Calculated properties

Compound	Space group	Method	Unit-cell edge length a [Å]	D_calc [g/cc]	Mean NN distance [Å]	Average nearest-neighbor distance around Pd (CN = 12) [Å]
V6GaPd	Pm-3	r2SCAN meta-GGA	4.772	7.363	2.451	2.666